1. TaS2 (R-3m), Ge substituting for S (site 1 of 2), 6.25% Ge: rVV10 D(E) averaged from about 0.4 eV below to about 0.4 eV above EF 0.494 states/eV per atom
2. tetragonal Nb2MoSi2 (P4/mbm), chromium on the molybdenum site, 1/6 substitution: SOGGA D(E) averaged from about 0.4 eV below to about 0.4 eV above EF 0.639 states/eV per atom, spin polarization near the Fermi level 1.38 %, maximum site-projected spin moment 1.423 μ_B
3. rhombohedral Sc3MnN (R-3c): MVS D(E) averaged from about 0.4 eV below to about 0.4 eV above EF 0.650 states/eV per atom, spin polarization near the Fermi level -42.83 %, maximum site-projected spin moment 4.117 μ_B
4. tetragonal ZrTi2Al5 (I4/mmm), silicon on the aluminum site (next to 8 Al and 4 Zr), 1/25 substitution: r²SCAN+SOC D(E) averaged from about 0.4 eV below to about 0.4 eV above EF 0.481 states/eV per atom
5. tetragonal Ca2PdIn8 (P4/mmm), titanium on the calcium site, Ti doping level: 25%: HSE06 D(E) averaged from about 0.4 eV below to about 0.4 eV above EF 0.351 states/eV per atom
6. rhombohedral La8AsTe4S3 (R-3m), neutral lanthanum vacancy (next to 3 S and 3 Te), 32-atom supercell: rev-vdW-DF2 D(E) averaged from about 0.4 eV below to about 0.4 eV above EF 0.419 states/eV per atom
7. Hf4AlGe7 (C2): r²SCAN D(E) averaged from about 0.4 eV below to about 0.4 eV above EF 0.208 states/eV per atom
8. tetragonal Nb6WZn (I4/mmm), gallium on the zinc site, 1/4 substitution: v2-sregTM D(E) averaged from about 0.4 eV below to about 0.4 eV above EF 0.993 states/eV per atom
9. tetragonal Hf4MoPd3 (P4/mmm), neutral hafnium antisite on the molybdenum site, 32-atom supercell: rev-vdW-DF2 D(E) averaged from about 0.4 eV below to about 0.4 eV above EF 0.870 states/eV per atom
10. monoclinic TaNb2C3 (C2/m): HSE06 D(E) averaged from about 0.4 eV below to about 0.4 eV above EF 0.280 states/eV per atom
11. hexagonal Yb7Au3 (P63mc), zirconium on the ytterbium site (site 1 of 3), 1/28 substitution: r²SCAN (remark: doubtful) D(E) averaged from about 0.4 eV below to about 0.4 eV above EF 5.912 states/eV per atom
12. monoclinic Ag5Al7 (Pm), neutral silver vacancy (site 2 of 5), 24-atom supercell: HSE06 D(E) averaged from about 0.4 eV below to about 0.4 eV above EF 0.287 states/eV per atom
13. orthorhombic WIr (Cmmm): HISS D(E) averaged from about 0.4 eV below to about 0.4 eV above EF 0.535 states/eV per atom
14. rhombohedral Ta7Cr6 (R-3m): HSEsol D(E) averaged from about 0.4 eV below to about 0.4 eV above EF 0.534 states/eV per atom
15. orthorhombic Co2PdNi5 (Pbam), neutral palladium vacancy, 32-atom supercell: PBEsol D(E) averaged from about 0.4 eV below to about 0.4 eV above EF 1.395 states/eV per atom, spin polarization near the Fermi level -73.47 %, total magnetic moment per cell 28.61 μ_B, maximum site-projected spin moment 1.825 μ_B
16. epsilon-nickel nitride, cobalt on the nickel site, 1/18 substitution: BEEF-vdW D(E) averaged from about 0.4 eV below to about 0.4 eV above EF 0.783 states/eV per atom
17. tetragonal Pt9InSn2 (P4/mmm), neutral platinum vacancy (site 3 of 4), 24-atom supercell: r²SCAN D(E) averaged from about 0.4 eV below to about 0.4 eV above EF 0.488 states/eV per atom
18. tetragonal BaIrRhSi2 (I-4m2), neutral rhodium vacancy, 25-atom supercell: MS-PBEl D(E) averaged from about 0.4 eV below to about 0.4 eV above EF 0.295 states/eV per atom
19. D0a Cu3Al: HSE12 D(E) averaged from about 0.4 eV below to about 0.4 eV above EF 0.230 states/eV per atom
20. tetragonal La2Ni3IrSn4 (P-4m2), neutral tin vacancy (site 1 of 3), 30-atom supercell: rev-vdW-DF2 D(E) averaged from about 0.4 eV below to about 0.4 eV above EF 0.747 states/eV per atom
21. tetragonal La4Ag2O (I4/mmm), neutral hydrogen interstitial, 35-atom supercell: r²SCAN D(E) averaged from about 0.4 eV below to about 0.4 eV above EF 0.794 states/eV per atom
22. La2RuPt3P4 (P-4m2): HSE06 D(E) averaged from about 0.4 eV below to about 0.4 eV above EF 0.291 states/eV per atom
23. cubic HfNbMn2 (Fm-3m), neutral niobium vacancy, 32-atom supercell: HSE06 D(E) averaged from about 0.4 eV below to about 0.4 eV above EF 0.391 states/eV per atom, spin polarization near the Fermi level -36.86 %, total magnetic moment per cell 9.36 μ_B, maximum site-projected spin moment 1.517 μ_B
24. Sr2Ca2Pt2Pd (R3m): r²SCAN D(E) averaged from about 0.4 eV below to about 0.4 eV above EF 0.305 states/eV per atom, polycrystalline shear modulus in the Voigt-Reuss-Hill approximation 21.29 GPa, Hill-averaged Young's modulus 55.92 GPa, formation energy referenced to the R-3m phases of Ca4Pt2Pd and Sr4Pt2Pd 23.84 meV/atom, Poisson's ratio (Hill) 0.313, longitudinal acoustic velocity (polycrystalline average) 3.388 km s⁻¹